Simulation summary

Pd adatom (single, isolated) on monolayer h-BN was studied in r2SCAN+rVV10 (remark: this method missed its lab check on barriers), where its hopping diffusion barrier E_hop along the lowest-barrier direction equals 0.202 eV. Within RPBE, a single Mg adatom on Pt(111) (remark: the same calculation in r2SCAN+rVV10 missed its lab check on barriers) is found to have a hopping diffusion barrier E_hop along the lowest-barrier direction of 0.126 eV. a single W adatom on Au(111) under 3% of biaxial tension was studied in RPBE (remark: not checked against measurements; a lower site may have been missed; the adatom is metastable, as it's lower once it enters or rearranges the surface), where its hopping diffusion barrier E_hop along the lowest-barrier direction equals 0.184 eV and its adatom–substrate atom exchange barrier equals 0.004 eV. Within r2SCAN+rVV10, a single Cu adatom on single-layer WS2 with its in-plane lattice constant expanded by 3% in both directions (remark: this method missed its lab check on barriers) is found to have a hopping diffusion barrier E_hop along the lowest-barrier direction of 0.287 eV. Within PBEsol, an isolated Co adatom on a pseudomorphic Au monolayer on Ru(0001) (remark: not checked against measurements; the added element's arrangement is assumed) is found to have a hopping diffusion barrier E_hop along the lowest-barrier direction of 0.097 eV and an adatom–substrate atom exchange barrier of 0.934 eV. Within PBEsol, a single Pt adatom on Cu(111) under 3% of biaxial tension (remark: not checked against measurements) is found to have a hopping diffusion barrier E_hop along the lowest-barrier direction of 0.066 eV. Within RPBE, a single Pt adatom on 1.5% biaxially tensile-strained Mo(110) (remark: not checked against measurements) is found to have a hopping diffusion barrier E_hop along the lowest-barrier direction of 0.489 eV. Within r2SCAN+rVV10, an isolated Ir adatom on a 1T-SnS2 monolayer (remark: this method missed its lab check on barriers) is found to have a hopping diffusion barrier E_hop along the lowest-barrier direction of 2.419 eV. Within r2SCAN+rVV10, a single Co adatom on Al(111) with Ge in a quarter of its top layer (remark: not checked against measurements; the adatom is metastable, as it's lower once it enters or rearranges the surface; functionals disagree on its spin; the added element's arrangement is assumed) is found to have a hopping diffusion barrier E_hop along the lowest-barrier direction of 0.247 eV and an adatom–substrate atom exchange barrier of 0.039 eV. Within PBEsol, an individual Zr atom on the (0001) surface of Mg (remark: the same calculation in r2SCAN+rVV10 missed its lab check on barriers) is found to have a hopping diffusion barrier E_hop along the lowest-barrier direction of 0.143 eV. a Sb adatom on bare GaAs(110) was studied in r2SCAN+rVV10 (remark: this method missed its lab check on barriers), where its hopping diffusion barrier E_hop along the lowest-barrier direction equals 0.416 eV and its ΔE_hop, second easiest direction equals 1.199 eV. Within PBEsol, an individual S atom on the (111) surface of Ag (remark: the same calculation in r2SCAN+rVV10 missed its lab check on barriers) is found to have a hopping diffusion barrier E_hop along the lowest-barrier direction of 0.207 eV.